First-principles data

TiSiO4 (space group F-43m) was studied in the RPA on two polymorphs (on r2SCAN's orbitals), where its energy above the other polymorph in the random phase approximation equals 0.0 meV atom⁻¹.